1. Cs4Ca4AsPSb2 [Aem2, No. 39], at p = 4.5 GPa: PBEsol (remark: doubtful: two programs disagree under PBEsol) electron effective mass m* 0.42 m_e